With HSE06 on r²SCAN geometries, we obtain for an O atom (bonded to 2 In, 1 Ga and 1 Zn; 2.96 Å from the defect) at interstitial H (charge -1; as a hydroxyl; nearest metals Ga at 2.4 Å, Ga at 2.5 Å, Zn at 2.8 Å, Ga at 2.9 Å and Ga at 3.1 Å) in amorphous InGaZnO4 (remark: such values missed their lab check; a learned potential made the glass; metals trap two of the electrons, and in HSE06 such forms are almost never as stable as charge +1) an oxygen-17 quadrupolar coupling C_Q of -3.49 MHz.